DFT results

Crystal, Space group, Case, Method, Result
Al3As3Ga3PSb2, Cm, -3% uniaxial strain along [100], hybrid DFT (HSE06), a 6.878 angstrom; lattice constant b 12.42 angstrom; lattice constant c 7.070 angstrom; ρ 4.568 g/cm^3; average distance from each atom to its closest neighbor 2.436 angstrom; minimum first-shell distance around P 2.350 angstrom
Co9Ga2Zn, P4/mmm, -1.5% biaxial strain in the (001) plane, DFT (PBEsol), a 3.482 angstrom; lattice constant c 10.84 angstrom; ρ 9.290 g/cm^3; average distance from each atom to its closest neighbor 2.462 angstrom; minimum first-shell distance around Ga 2.462 angstrom; longest Ga–X distance (X = first-shell neighbor) 2.518 angstrom